Calculated properties

- tetragonal PbZnO₂ (P4mm), ultrathin sheet, 3 layers: DFT-HSE06 calculated lowest direct bandgap 2.522 eV